With a mean-field microkinetic model on optB88-vdW//rev-vdW-DF2 (worse than guessing on published processes), we obtain for thermal ALD of Ru on Ru(0001) from [RuCl2(CO)3]2, then (CH3)2NNH2 (doses: 10 Pa for 2 s then 100 Pa for 10 s, with 5 s purges) (remark: this model missed its lab check; the model has no sink for the precursor's carbon, so any that stays limits growth; unlimited, CVD-like growth from an endless supply of gas) a net Ru loading per cycle at T = 300 °C of 0.19 atoms/nm² and a net Ru loading per cycle at T = 400 °C of 12 atoms/nm².